First-principles data

At the r2SCAN+rVV10 level, the P21/c monoclinic phase of ZrO2 with Ba dopants at 3.12% of cation sites and charge-neutralizing O vacancies at 1.56% of sites (polar-phase (001) in-plane lattice, ε_∥ = +3%, this phase in its lowest-energy epitaxial orientation, single quasirandom Zr31BaO63 supercell) shows an average Bader charge per Ba atom of 1.55 e, an average Bader charge per Zr atom of 2.68 e and an average Bader charge per O atom of -1.34 e.